With DFT-LDA, we obtain for InLiO in #123 (10 GPa) a wavenumber of the lowest-lying optical phonon at the Brillouin zone centre (negative if imaginary) of 70.08 cm⁻¹.
Calculations on NbZn3 in #221 (same cell size and shape as MnZn3) with DFT (PBEsol) yield a wavenumber of the lowest-lying optical phonon at the Brillouin zone centre (negative if imaginary) of 175.1 cm⁻¹.
Calculations on NbW in Cmmm (+1.5% uniaxial strain along [010]) with PET-OMat-S (machine-learned potential) yield a wavenumber of the lowest-lying optical phonon at the Brillouin zone centre (negative if imaginary) of 157.9 cm⁻¹.
With MACE-MPA-0 (machine-learned potential), we obtain for La2YScO6 in P3m1 a wavenumber of the lowest-lying optical phonon at the Brillouin zone centre (negative if imaginary) of 46.06 cm⁻¹.
With MACE-MPA-0 (machine-learned potential), we obtain for HgZnSTe in #156 a wavenumber of the lowest-lying optical phonon at the Brillouin zone centre (negative if imaginary) of 30.74 cm⁻¹.
Calculations on Li2BiSbO6 in #146 with PET-MAD-S 1.6+D3(BJ) (machine-learned potential) yield a wavenumber of the lowest-lying optical phonon at the Brillouin zone centre (negative if imaginary) of 175.7 cm⁻¹.
Calculations on CuSnP2 in #122 with MACE-MPA-0 (machine-learned potential) yield a wavenumber of the lowest-lying optical phonon at the Brillouin zone centre (negative if imaginary) of 84.71 cm⁻¹.
With DFT (PBE), we obtain for TaN (tantalum mononitride) in #194 a wavenumber of the lowest-lying optical phonon at the Brillouin zone centre (negative if imaginary) of 112.5 cm⁻¹.
Calculations on MoTiN2 in #123 with DFT (PBE) yield a wavenumber of the lowest-lying optical phonon at the Brillouin zone centre (negative if imaginary) of -226.3 cm⁻¹.
Calculations on PrHg2 in #191 with r2SCAN meta-GGA (remark: not the ground state) yield a wavenumber of the lowest-lying optical phonon at the Brillouin zone centre (negative if imaginary) of 48.61 cm⁻¹.
With PET-OMat-S (machine-learned potential), we obtain for Mn3Fe8Co in #155 a wavenumber of the lowest-lying optical phonon at the Brillouin zone centre (negative if imaginary) of 144.6 cm⁻¹.
With DFT (PBEsol), we obtain for anatase (titania) a wavenumber of the lowest-lying optical phonon at the Brillouin zone centre (negative if imaginary) of 132.2 cm⁻¹.
With SevenNet-l3i5 (machine-learned potential), we obtain for TiYTa2O8 in C2 a wavenumber of the lowest-lying optical phonon at the Brillouin zone centre (negative if imaginary) of 90.16 cm⁻¹.
With DFT-LDA, we obtain for calcite-type indium orthoborate a wavenumber of the lowest-lying optical phonon at the Brillouin zone centre (negative if imaginary) of 152.5 cm⁻¹.
Calculations on CaZn2P2 in #164 (biaxial ε∥ = -3%, (10-10) plane) with DFT (PBEsol) yield a wavenumber of the lowest-lying optical phonon at the Brillouin zone centre (negative if imaginary) of 92.80 cm⁻¹.
With MACE-MPA-0 (machine-learned potential), we obtain for InGa4YN6 in P3m1 a wavenumber of the lowest-lying optical phonon at the Brillouin zone centre (negative if imaginary) of 18.28 cm⁻¹.
With r2SCAN meta-GGA, we obtain for SnWO5 in #107 a wavenumber of the lowest-lying optical phonon at the Brillouin zone centre (negative if imaginary) of -165.6 cm⁻¹.
With r2SCAN meta-GGA, we obtain for InBSbAs in #160 a wavenumber of the lowest-lying optical phonon at the Brillouin zone centre (negative if imaginary) of 25.78 cm⁻¹.
With DFT-LDA, we obtain for Bi2Pd in #139 a wavenumber of the lowest-lying optical phonon at the Brillouin zone centre (negative if imaginary) of 47.84 cm⁻¹.
Calculations on Ga4AlAs5 in I-4 with GFN1-xTB (tight binding) yield a wavenumber of the lowest-lying optical phonon at the Brillouin zone centre (negative if imaginary) of 72.93 cm⁻¹.
With PET-OMat-S (machine-learned potential), we obtain for RhAl2Ni in #156 a wavenumber of the lowest-lying optical phonon at the Brillouin zone centre (negative if imaginary) of 97.40 cm⁻¹.
Calculations on InAlPAs in #156 (-2.4% (0001) biaxial strain, out-of-plane dimension fixed) with GFN1-xTB (tight binding) yield a wavenumber of the lowest-lying optical phonon at the Brillouin zone centre (negative if imaginary) of -32.44 cm⁻¹.
Calculations on Ti4Nb2CN5 in #164 with MACE-MPA-0 (machine-learned potential) yield a wavenumber of the lowest-lying optical phonon at the Brillouin zone centre (negative if imaginary) of 89.14 cm⁻¹.
With BLYP, we obtain for ordered MoGe0.5Si1.5 in #38 a wavenumber of the lowest-lying optical phonon at the Brillouin zone centre (negative if imaginary) of 160.5 cm⁻¹.
With PET-MAD-S 1.6 (machine-learned potential), we obtain for Ag2FBr in #59 a wavenumber of the lowest-lying optical phonon at the Brillouin zone centre (negative if imaginary) of -29.36 cm⁻¹.
Calculations on ZnSiN2 in P3m1 (+2.4% biaxial strain in the (0001) plane) with DFT (PBE) yield a wavenumber of the lowest-lying optical phonon at the Brillouin zone centre (negative if imaginary) of 166.9 cm⁻¹.
With MACE-MPA-0 (machine-learned potential), we obtain for Rb4ZnPAs in R3m a wavenumber of the lowest-lying optical phonon at the Brillouin zone centre (negative if imaginary) of 32.57 cm⁻¹.
With SevenNet-l3i5 (machine-learned potential), we obtain for TiMo in #65 (uniaxially strained by -2.4% along [010]) a wavenumber of the lowest-lying optical phonon at the Brillouin zone centre (negative if imaginary) of 112.2 cm⁻¹.
Calculations on Ge3Sn in P63mc with GFN1-xTB (tight binding) yield a wavenumber of the lowest-lying optical phonon at the Brillouin zone centre (negative if imaginary) of 30.33 cm⁻¹.
With MACE-MPA-0 (machine-learned potential), we obtain for Y2ZrO5 in #62 a wavenumber of the lowest-lying optical phonon at the Brillouin zone centre (negative if imaginary) of 66.69 cm⁻¹.
In the lab, BaF2 (Fm-3m) shows an electronic permittivity of 2.157 (fluorite, 80 K) and a refractive index of 1.42 (at 10000 nm). With PBE+D3, we obtain for cubic barium fluoride a wavenumber of the lowest-lying optical phonon at the Brillouin zone centre (negative if imaginary) of 172.4 cm⁻¹, a mean electronic dielectric constant ε∞ of 2.354, a mean long-wavelength refractive index of 1.534 and a birefringence n∥ − n⊥ relative to the optic axis of 0.000.
With SevenNet-0 (machine-learned potential), we obtain for fluorite-type AuIn2 a wavenumber of the lowest-lying optical phonon at the Brillouin zone centre (negative if imaginary) of 85.26 cm⁻¹.